Cr6O (P-31m) by GAM => volume per atom 11.0 Å3/atom
cadmoselite (CdSe), under uniaxial strain of +2% in the [1-100] direction by DFT-r2SCAN => ⟨ε⊥⟩ -0.721 %